1. La9Co2In3 [P-3m1, #164]: DFT (r2SCAN) magnetic moment per atom 0.00 μB/atom
2. pyrite-type ZnSe2: hybrid DFT (HSE06) computed direct gap Eg^dir 2.01 eV, volumetric mass density 5.89 g/cm3, E_hull (compound itself excluded from the hull) 137 meV atom⁻¹
3. Sc3PbB [Pm-3m], (210) surface: r2SCAN+rVV10 work function Φ 3.58 eV
4. Cs6CdSe4 [P63mc]: DFT (r2SCAN) heat of formation -1.28 eV atom⁻¹